DFT results

formula, space group, functional, electronic permittivity by r2SCAN
ScInS3, Cmc21, r2SCAN, 5.93
monoclinic As2Ge3P, No. 12, r2SCAN, 10.22
LiMgVO4, Cmcm, r2SCAN, 3.41
orthorhombic CdN2Si, No. 33, r2SCAN, 5.25
half-Heusler AsIrZr, No. 216, r2SCAN, 16.66
monoclinic In2Na2S6Si, No. 9, r2SCAN, 4.16
tetragonal ordered Mg0.8Hg0.2S, No. 82, r2SCAN, 4.37
trigonal Bi3InO18Si6, No. 143, r2SCAN, 3.41